Simulation summary

crystal, space group, system, functional, remark, D(E) averaged from about 0.4 eV below to about 0.4 eV above EF [states/eV per atom]
Ti2Sn, Cmcm, "Ga substituting for Sn, 1 in 12", DFT-HSE06, doubtful: it relaxed to a cell whose proportions differ from the given one's by over 8%, 0.690
Hf8C3N2, C2/m, "Se substituting for C (site 2 of 2), 1 in 6", TM, -, 0.453